When a (001) slab of Mn6Co5Ni in Immm, No. 71 (12.0 Å film) is calculated with HISS, the total magnetic moment per atom is 2.66 μB per atom.

We ran DFT-PBEsol on Na2CdSiSe4 in I-42m, No. 121 and found that its electron effective mass m* is 0.19 m_0.